Calculated properties

DFT-HSE06 predicts that N substituting for O in a TiN(001)/monoclinic HfO2(010)/TiN(001) stack (N = 9.4×10¹³ cm⁻², m-HfO2 site coordinated to 3 Hf, 7.0 Å from the electrode's outermost plane at interface 1) (remark: one site in one model; includes a wider rearrangement of the stack; not checked against measurements) has a ΔEf at the gate-electrode Fermi level, N2 and O2 molecules as references of 2.16 eV.